1. V_O with 2 added F near the a-HfO2/a-In2O3 interface, 2.0 Å deep in a-HfO2, measured from interface 1: HSE06 (remark: one site in one model; shallow levels aren't counted) stable charge with the Fermi level at the VBM of amorphous In2O3 1 e, stable charge with the Fermi level at the CBM of amorphous In2O3 0.00 e